DFT results

Q: What does PET-OMat-S (machine-learned potential) give for a Pb-on-Sn substitution in Cd$_{2}$Sn$_{2}$PSb$_{3}$ (space group C2) (on 1 of 8 sublattice sites)?
A: The ΔE$_{sub}$ is 0.47 eV.